Simulation summary

* Mn3Ga (space group Fm-3m): LAK (remark: not the ground state) calculated E_g 0.00 eV [measured: Mn3Ga (tetragonal DO22, I4/mmm): band gap 0 eV (a metal, no gap)]
* cubic NiO, +1.6% (001) biaxial strain, out-of-plane dimension fixed: revTPSS (remark: not the ground state) net spin moment 0.99 Bohr magnetons per atom
* Cs2AuBi (space group Cmcm), +1.5% biaxial strain in the (100) plane: GAM m_e* 0.19 m₀
* tetragonal MgHf4N5 (space group I4/m), -0.75% [001] uniaxial strain: DFT-PBEsol calculated E_g 0.00 eV
* tetragonal HfNi2Al5 (space group I4/mmm): PBEsol+DMFT largest lasting magnetic moment of any d shell in the paramagnetic regime 0.017 μ_B, instantaneous d-shell moment (maximum over sites) 0.923 μ_B, quasiparticle mass enhancement 1/Z 1.074
* Ag6SO6 (space group R-3): GW (G₀W₀@r2SCAN) calculated smallest direct gap 1.386 eV
* monoclinic Ba2Mg2Sb3 (space group C2/m), -0.5% [001] uniaxial strain: DFT-PBEsol (remark: doubtful: the gap is so narrow that the bands may be inverted) m_e* 0.37 m₀
* monoclinic Hf2N2O (space group C2/m), -1% biaxial strain parallel to (001): HSE06@PBE calculated E_g 3.17 eV
* Y2O3 (space group Pbca), on the lattice of In2O3: DFT-PBEsol lowest ω_opt(Γ) (< 0 if imaginary) 55.10 cm⁻¹, ε_∞ (isotropic average) 4.420, isotropically averaged refractive index n(λ → ∞) 2.102 [measured: unstrained Y2O3 (Ia-3): electronic permittivity 3.7 (square of refractive index), refractive index 1.92 (average index)]
* orthorhombic LaPtAlGe (space group Cmcm), -1% [010] uniaxial strain: DFT-PBEsol calculated E_g 0.00 eV
* BaAg2Ga3 (space group P6/mmm): r2SCAN+SOC calculated E_g 0.00 eV
* InSiS3 (space group P-31m): r2SCAN+D3(BJ) reciprocal of the direction-averaged inverse hole effective mass 1.648 m₀